{"formula": "orthorhombic CeRhAs", "sg": "Pnma", "xc": "r²SCAN", "Ce a-axis RMS displacement at 298 K [angstrom]": 0.086, "b-axis RMS displacement of Ce at 298 K [angstrom]": 0.095, "root mean square atomic displacement (Ce, ∥ c, 298 K) [angstrom]": 0.093, "Rh a-axis RMS displacement at 298 K [angstrom]": 0.153, "b-axis RMS displacement of Rh at 298 K [angstrom]": 0.092, "root mean square atomic displacement (Rh, ∥ c, 298 K) [angstrom]": 0.099}
{"formula": "rhombohedral CrNb3(PO4)6", "sg": "R3", "xc": "r2SCAN+U", "root mean square atomic displacement (Cr, ∥ c, 298 K) [angstrom]": 0.072, "u_rms,⊥c(Cr, 298 K) [angstrom]": 0.067, "root mean square atomic displacement (Nb, ∥ c, 298 K) [angstrom]": 0.066, "u_rms,⊥c(Nb, 298 K) [angstrom]": 0.062, "root mean square atomic displacement (P, ∥ c, 298 K) [angstrom]": 0.076, "u_rms,⊥c(P, 298 K) [angstrom]": 0.069}
{"formula": "CaCo(CO3)2", "sg": "R-3", "xc": "r2SCAN+U", "root mean square atomic displacement (O, ∥ c, 298 K) [angstrom]": 0.116, "u_rms,⊥c(O, 298 K) [angstrom]": 0.092}
{"formula": "trigonal TmAgTe2", "sg": "P-3m1", "xc": "r2SCAN+rVV10", "root mean square atomic displacement (Ag, ∥ c, 298 K) [angstrom]": 0.154, "u_rms,⊥c(Ag, 298 K) [angstrom]": 0.169, "root mean square atomic displacement (Tm, ∥ c, 298 K) [angstrom]": 0.096, "u_rms,⊥c(Tm, 298 K) [angstrom]": 0.098, "root mean square atomic displacement (Te, ∥ c, 298 K) [angstrom]": 0.095, "u_rms,⊥c(Te, 298 K) [angstrom]": 0.097}
{"formula": "tetragonal Ga2GeTe", "sg": "I-42d", "xc": "r2SCAN+rVV10", "root mean square atomic displacement (Ga, ∥ c, 298 K) [angstrom]": 0.109, "u_rms,⊥c(Ga, 298 K) [angstrom]": 0.110, "root mean square atomic displacement (Ge, ∥ c, 298 K) [angstrom]": 0.099, "u_rms,⊥c(Ge, 298 K) [angstrom]": 0.102, "root mean square atomic displacement (Te, ∥ c, 298 K) [angstrom]": 0.098, "u_rms,⊥c(Te, 298 K) [angstrom]": 0.097}
{"formula": "orthorhombic Mg14NiCoO16", "sg": "Pmmm", "xc": "r2SCAN+U", "Co a-axis RMS displacement at 298 K [angstrom]": 0.059, "b-axis RMS displacement of Co at 298 K [angstrom]": 0.059, "root mean square atomic displacement (Co, ∥ c, 298 K) [angstrom]": 0.060, "O a-axis RMS displacement at 298 K [angstrom]": 0.063, "b-axis RMS displacement of O at 298 K [angstrom]": 0.063, "root mean square atomic displacement (O, ∥ c, 298 K) [angstrom]": 0.063}
{"formula": "tetragonal Ca4BiSbO", "sg": "I4mm", "xc": "r2SCAN+rVV10", "root mean square atomic displacement (O, ∥ c, 298 K) [angstrom]": 0.169, "u_rms,⊥c(O, 298 K) [angstrom]": 0.081}
{"formula": "orthorhombic distrontium stannate (Sr2SnO4)", "sg": "Pbam", "xc": "r²SCAN", "O a-axis RMS displacement at 298 K [angstrom]": 0.080, "b-axis RMS displacement of O at 298 K [angstrom]": 0.080, "root mean square atomic displacement (O, ∥ c, 298 K) [angstrom]": 0.079}
{"formula": "BaTi4O9", "sg": "Pmmn", "xc": "r²SCAN", "Ba a-axis RMS displacement at 298 K [angstrom]": 0.098, "b-axis RMS displacement of Ba at 298 K [angstrom]": 0.125, "root mean square atomic displacement (Ba, ∥ c, 298 K) [angstrom]": 0.143, "Ti a-axis RMS displacement at 298 K [angstrom]": 0.066, "b-axis RMS displacement of Ti at 298 K [angstrom]": 0.067, "root mean square atomic displacement (Ti, ∥ c, 298 K) [angstrom]": 0.067}
{"formula": "chalcocyanite (cupric sulfate)", "xc": "r²SCAN", "Cu a-axis RMS displacement at 298 K [angstrom]": 0.092, "b-axis RMS displacement of Cu at 298 K [angstrom]": 0.088, "root mean square atomic displacement (Cu, ∥ c, 298 K) [angstrom]": 0.104, "S a-axis RMS displacement at 298 K [angstrom]": 0.071, "b-axis RMS displacement of S at 298 K [angstrom]": 0.079, "root mean square atomic displacement (S, ∥ c, 298 K) [angstrom]": 0.078}
{"formula": "tetragonal Na2CaP4O12", "sg": "P4/nbm", "xc": "r²SCAN", "root mean square atomic displacement (O, ∥ c, 298 K) [angstrom]": 0.093, "u_rms,⊥c(O, 298 K) [angstrom]": 0.094}
{"formula": "MnNiSi", "sg": "Pnma", "xc": "r²SCAN", "Si a-axis RMS displacement at 298 K [angstrom]": 0.069, "b-axis RMS displacement of Si at 298 K [angstrom]": 0.066, "root mean square atomic displacement (Si, ∥ c, 298 K) [angstrom]": 0.067}